PBE0@PBE gives LaPb2BiO6 [R-3] a calculated smallest direct gap of 3.625 eV.

DFT-HSE06 predicts that B6P5As [Cm, No. 8] (strained +3.38% in shear between [001] and [010]) has a calculated smallest direct gap of 2.110 eV.

DFT-HSE06 predicts that Pb7S5Se2 [R-3m, No. 166] (at 4 gigapascals) has a calculated smallest direct gap of 0.559 eV.

M06-SX predicts that C7H7ClO4 [P-1, No. 2] has a calculated smallest direct gap of 4.229 eV.

r2SCANh gives CsAg2AuS2 [C2/c] (on the lattice of RbAg2AuS2) a calculated smallest direct gap of 2.629 eV.

HSEsol gives an isolated sheet of ordered WS1.5Te0.5 a calculated smallest direct gap of 2.198 eV.

r2SCAN0 predicts that Mg2Al3GaO8 [R-3m, No. 166] has a calculated smallest direct gap of 7.887 eV.

DFT (LDA) predicts that GaAl3P3Sb [R3m, No. 160] has a calculated smallest direct gap of 0.514 eV.

TASK predicts that Cs2CdSbH [P21/m, No. 11] has a calculated smallest direct gap of 2.542 eV.

revTPSS gives Mg3Sn3Se2Te4 [C2/m] (+2% uniaxial strain along [001]) a calculated smallest direct gap of 0.527 eV.

DFT-HSE06 predicts that Tl2PdF3Cl [Amm2, No. 38] has a calculated smallest direct gap of 3.195 eV.

DFT-HSE06 predicts that Mg5ZnSSe5 [R3, No. 146] has a calculated smallest direct gap of 3.507 eV.

vdW-DF3-opt2 predicts that 2H-BaNiO3 has a calculated smallest direct gap of 1.232 eV.

DFT-HSE06 gives Pd3ZnO6 [Cmmm, No. 65] (-1% axial strain in the [010] direction) a calculated smallest direct gap of 1.202 eV, a median energy of the optical transitions of 4.710 eV, an energy relative to the unstrained cell of 1.013 meV/atom and a uniaxial stress, positive in tension of -2.825 GPa.

HSE06@PBE predicts that YAuO2 [P63/mmc, No. 194] (-1.5% axial strain in the [11-20] direction) has a calculated smallest direct gap of 3.386 eV.

r2SCANh gives Cs2Ag2HfS4 [C222] a calculated smallest direct gap of 3.625 eV.

DSH gives Rb2ScAlF4Cl4 [I4/mmm] a calculated smallest direct gap of 8.896 eV.

DFT-PBEsol predicts that ordered CdS0.6Te0.4 [Imm2, No. 44] (-0.75% isotropic strain within the (010) plane) has a calculated smallest direct gap of 0.187 eV.

DFT-r2SCAN predicts that Cu2GeS2Te [Imm2] has a calculated smallest direct gap of 0.482 eV.

r2SCAN0 gives γ-Si3N4 [Fd-3m, No. 227] (under uniaxial strain of +1.6% in the [110] direction, other dimensions fixed) a calculated smallest direct gap of 5.671 eV. In experiments on unstrained Si3N4 (c (cubic), Fd-3m), the band gap is 4.8 eV.

SCAN0 predicts that Hg2Cd3S3Te2 [R3m] has a calculated smallest direct gap of 0.571 eV.

DFT-PBEsol gives Mg2SiSe4 [Fd-3m, No. 227] (remark: doubtful: the gap is so narrow that the bands may be crossed or inverted) a calculated smallest direct gap of 0.059 eV.

DFT-r2SCAN predicts that TiSHCl [R3m] (-1.6% biaxial strain in the (0001) plane) has a calculated smallest direct gap of 1.849 eV.

OFR2 predicts that C8H8N2O2 [C2/c] (at 1.5 GPa) has a calculated smallest direct gap of 2.616 eV.